Simulation summary

Compound & System & Method & Remark & Thermochemical threshold energy at 0 K [eV] \\
\hline
gas-phase dissociative ionization e⁻ + c-C5HF7 → C5F7⁺ (SMILES FC1=[C]C(F)(F)C(F)(F)C1(F)F) (rearranged) + H + 2 e⁻ & parent molecule: 1,3,3,4,4,5,5-heptafluorocyclopentene & B2GP-PLYP-D3(BJ)//ωB97X-D3(BJ) & this method's mean absolute error is over its lab check's limit & 13.00 \\
the gas-phase dissociative electron attachment e⁻ + In(MeCp) → In + MeCp⁻ & - & PBE0-D3(BJ)//ωB97X-D3(BJ) & not checked against measurements & 1.45 \\
gas-phase dissociative ionization e⁻ + AlCl2(OtBu) → AlCl(OtBu)⁺ (rearranged) + Cl + 2 e⁻ & - & B2GP-PLYP-D3(BJ)//ωB97X-D3(BJ) & not checked against measurements & 11.97 \\
dissociative attachment reaction e⁻ + [TaF$_5$]2(g) → TaF$_5$⁻(g) + TaF$_5$(g) & - & r²SCAN-D4//ωB97X-D3(BJ) & not checked against measurements & 0.09 \\
the gas-phase dissociative ionization e⁻ + TaO(OH)3 → Ta(OH)3 + O⁺ + 2 e⁻ & - & CCSD(T)//ωB97X-D3(BJ) & not checked against measurements & 21.54 \\
the gas-phase dissociative ionization e⁻ + SeOF4 → SeF4 + O⁺ + 2 e⁻ & - & CCSD(T)//ωB97X-D3(BJ) & not checked against measurements & 15.50 \\
gas-phase ion-pair formation e⁻ + SiEt(OMe)2 → Si(OMe)2⁺ + C2H5⁻ + e⁻ & - & ωB97M-V//ωB97X-D3(BJ) & not checked against measurements & 10.22 \\
dissociative (e,2e) reaction of gas-phase AlOI leading to neutral AlO and the I⁺ ion & - & CCSD(T)//ωB97X-D3(BJ) & not checked against measurements & 13.21 \\
gas-phase dissociative ionization e⁻ + NbO(OMe)3 → NbO(OMe)2⁺ + OCH3 + 2 e⁻ & - & r²SCAN-D4//ωB97X-D3(BJ) & not checked against measurements & 11.48 \\
the gas-phase dissociative ionization e⁻ + CMe4 → tBu + CH3⁺ + 2 e⁻ & parent molecule: neopentane & r²SCAN-D4//ωB97X-D3(BJ) & - & 13.37 \\
dissociative electron attachment to gas-phase AlCl3(CO) producing AlCl3⁻ and CO & - & PBE0-D3(BJ)//ωB97X-D3(BJ) & not checked against measurements & -0.89 \\
the gas-phase dissociative electron attachment e⁻ + GaMe2(O2CH) → GaMe2⁻ + O2CH & - & PBE0-D3(BJ)//ωB97X-D3(BJ) & not checked against measurements & 3.99 \\